Simulation summary

formula; case; theory; remark; result
lone tungsten adatom on a pseudomorphic Au monolayer film on Ru(0001); -; transition-state theory on PBEsol with r2SCAN+rVV10's prefactor; "not checked against measurements; the adatom is metastable, as it's lower once it enters or rearranges the surface; functionals disagree on its spin; the added element's arrangement is assumed"; "rate per path of hopping in the easiest direction (25 °C) 8.2e+09 s⁻¹; rate per path of hopping in the easiest direction (100 °C) 2.6e+10 s⁻¹; rate per path of hopping in the easiest direction (250 °C) 9.4e+10 s⁻¹"
thermal ALD of TaSi2 on Si-terminated TaSi2(10-12) from TaCp(CO)4, then SiH2I2; doses: 10 Pa for 2 s then 100 Pa for 10 s, with 5 s purges; a mean-field microkinetic model on r2SCAN+rVV10//rev-vdW-DF2 (worse than guessing on published processes); "this model missed its lab check; the model has no sink for the precursor's carbon, so any that stays limits growth; saturation is unsure, as dense layers rebuild the surface; no growth of TaSi2, with solid SiC favoured; that may be false, as this functional puts deposition too far uphill"; "net Si growth per cycle (100 °C) 0.00 atoms/nm²; net Ta growth per cycle (100 °C) 0.00 atoms/nm²; net Si growth per cycle (200 °C) 0.00 atoms/nm²; net Ta growth per cycle (200 °C) 0.00 atoms/nm²; net Si growth per cycle (300 °C) 0.00 atoms/nm²; net Ta growth per cycle (300 °C) 0.00 atoms/nm²"